Computed values

compound & method & volumetric mass density [g cm⁻³] & formation energy with respect to competing phases [meV atom⁻¹] & measured \\
\hline
B-type Dy$_{2}$O$_{3}$ & DFT (r2SCAN) & 9.06 & 27 & Dy2O3 (Ia-3): density = 8.16 g/cm³ \\